Calculations on Y₂SiSe (space group P4/mmm) with DFT (LDA) yield an electronic density of states near the Fermi level (within about 0.2 eV) of 0.221 states/eV per atom and an average Fermi velocity of 5.541 10⁵ m/s.

With DFT-PBEsol, we obtain for Al₂LuYO₆ (space group R-3) (remark: without LO-TO splitting) a highest phonon wavenumber at q = 0 (without LO–TO splitting) of 673 1/cm.

Calculations on MoTa2W3 (space group P2/m) with DFT-PBEsol yield a calculated Eg of 0.00 eV.

Calculations on In₂Cu₂Co (space group P3m1) (at 16 GPa) with r2SCAN+rVV10 yield a magnetic moment of 0.27 μB per atom.